Ca₃RhGa₃Ge₂ (101̄0) surface (P6̄2m), 17.8 Å film by optB88-vdW (remark: doubtful: it includes the strain energy of another functional's geometry) → γ_surf 1.05 J m⁻²
LaRhGe (P63/mmc), (11-20) surface, 6.4 Å film by MACE-MPA-0 (machine-learned potential) → γ_surf 1.10 J m⁻²
CaYCu₂Ga₄ (110) surface (Amm2), 8.9 Å film by DFT (LDA) (remark: doubtful: it includes the strain energy of another functional's geometry) → γ_surf 1.58 J m⁻²
MgPtAs (110) surface (F4̄3m), 6.4 Å film by vdW-DF-cx (remark: doubtful: it includes the strain energy of another functional's geometry) → γ_surf 1.14 J m⁻²
SrRu2O6 (P63/mcm), (10-11) surface, 4.1 Å film by mBEEF (remark: doubtful: it includes the strain energy of another functional's geometry) → γ_surf 0.63 J m⁻²
LaPt4CuGa2 (R-3m), (11-20) surface, 4.2 Å film by DFT-HSE06 (remark: doubtful: it includes the strain energy of another functional's geometry) → γ_surf 1.30 J m⁻²
Mg₈Bi (001) surface (I4/mmm), 8.9 Å film by DFT-HSE06 (remark: doubtful: it includes the strain energy of another functional's geometry) → γ_surf 0.66 J m⁻²
HfPt₂Au (110) surface (P4/mmm), 9.7 Å film by r²SCAN+SOC → γ_surf 1.41 J m⁻²
Sc₃CoIn₃Ge₂ (101̄0) surface (P6̄2m), 6.1 Å film by SevenNet-0 (machine-learned potential) → γ_surf 0.85 J m⁻²
YAgSe₂ (001) surface (P2₁2₁2₁), 6.8 Å film by DFT-HSE06 → γ_surf 0.39 J m⁻²
BiSb₃Te₆ (010) surface (P2₁/m), 6.4 Å film by HISS (remark: doubtful: it includes the strain energy of another functional's geometry) → γ_surf 0.32 J m⁻²
Sr₃CaS₄ (110) surface (P4/mmm), 14.7 Å film by DFT-HSE06 → γ_surf 0.40 J m⁻²
post-perovskite CaIrO₃ (110) surface, 12.1 Å film by GAM (remark: doubtful: it includes the strain energy of another functional's geometry) → γ_surf 1.27 J m⁻²
La5IrGa2 (Pbam), (100) surface, 19.8 Å film by rev-vdW-DF2 (remark: doubtful: it includes the strain energy of another functional's geometry) → γ_surf 0.86 J m⁻²
In₂GeS (110) surface (I4̄2d), 4.2 Å film by DFT-PBEsol → γ_surf 0.39 J m⁻²
MgZn4S4Te (R3m), (11-20) surface, 5.9 Å film by DFT-r2SCAN → γ_surf 0.44 J m⁻²
Fe₂PtPdNi₂ (110) surface (P4/mmm), 11.1 Å film by DFT-HSE06 (remark: doubtful: it includes the strain energy of another functional's geometry) → γ_surf 1.58 J m⁻²
Ti₄Fe (100) surface (I4/m), 3.5 Å film by HISS (remark: doubtful: it includes the strain energy of another functional's geometry) → γ_surf 2.62 J m⁻²
PbSnS2 (C2/m), (010) surface, 16.4 Å film by DFT-r2SCAN (remark: doubtful: the cells may differ in a second way, such as a distortion that only some of them made, so their differences needn't come from the stated change) → γ_surf 0.15 J m⁻²
scheelite LuNbO4 (I41/a), (001) surface, 8.1 Å film by DFT-r2SCAN → γ_surf 1.03 J m⁻²
YSeF (112̄0) surface (P6₃/mmc), 9.9 Å film by rev-vdW-DF2 (remark: doubtful: it includes the strain energy of another functional's geometry) → γ_surf 0.98 J m⁻²
TlCl (001) surface (Fm3̄m), 15.8 Å film by DFT-PBEsol → γ_surf 0.09 J m⁻²
MnIr₂Al₄ (0001) surface (R3̄m), 13.4 Å film by rev-vdW-DF2 (remark: doubtful: it includes the strain energy of another functional's geometry) → γ_surf 1.82 J m⁻²
Sr₆SeTe₅ (010) surface (C2/m), 13.9 Å film by DFT-PBEsol → γ_surf 0.62 J m⁻²
CaMgIn (100) surface (P4/nmm), 8.9 Å film by DFT-PBEsol → γ_surf 0.80 J m⁻²
Al₂CS (110) surface (I4̄2d), 8.9 Å film by PET-OMat-S+D3(BJ) (machine-learned potential) → γ_surf 1.80 J m⁻²
Sc₆RhAs₂ (101̄0) surface (P6̄2m), 19.0 Å film by rev-vdW-DF2 (remark: doubtful: it includes the strain energy of another functional's geometry) → γ_surf 1.11 J m⁻²
UReB4 (Cmmm), (010) surface, 13.9 Å film by DFT-PBEsol → γ_surf 3.04 J m⁻²
Sc₃O (112̄0) surface (P6₃22), 11.1 Å film by DFT-PBEsol → γ_surf 1.60 J m⁻²
TiNiCu₂ (010) surface (P2₁/m), 7.5 Å film by r²SCAN+rVV10 → γ_surf 2.30 J m⁻²
RbMnSe₂ (100) surface (I4̄m2), 5.9 Å film by DFT-PBEsol → γ_surf 0.46 J m⁻²
SnGe₄S₂Te₃ (112̄0) surface (R3m), 6.1 Å film by DFT-r2SCAN → γ_surf 0.32 J m⁻²